SiO2 (amorphous, OH surface density 4.1/nm²), etch step (*O)SiF3 + HBr(g) → *OH + SiBrF3(g) (HBr breaking the last Si-O back bond; once the site has reacted with 2 HF), reacting Si initially has nearest neighbors F at 1.56, 1.57 and 1.57 Å and O at 1.60 Å and loses its bond to the one at 1.60 Å, 1.45 nm² cell by r2SCAN+rVV10 (remark: one patch of a glass that a learned potential made; one site of one small amorphous model; the surface is metastable, as it has a lower form; so low a frequency is only rough) -> lower bound on the magnitude of the TS imaginary frequency 129 1/cm
amorphous In-Ga-Zn oxide (In:Ga:Zn = 1:1:2), H atom (of a hydroxyl; nearest O at 0.986 and 1.75 Å; its O has Zn at 1.97 Å (which has 4 O), In at 2.13 Å (6 O)) at interstitial H (charge +1; as a hydroxyl; nearest metals Zn at 2.6 Å, In at 2.6 Å, In at 2.8 Å, Zn at 2.8 Å and Ga at 3.0 Å) by DFT-r2SCAN (remark: such values missed their lab check, which had only other elements; a learned potential made the glass) -> ²H quadrupole coupling C_Q (eQV_zz/h) 0.226 MHz, quadrupolar asymmetry parameter η_Q 0.11